| compound | symmetry | method | mean distance from Sn to its 8 nearest neighbours [Å] |
|---|---|---|---|
| orthorhombic Ir₆SnGe₂B₆ | Fmmm, #69 | DFT-r2SCAN | 2.764 |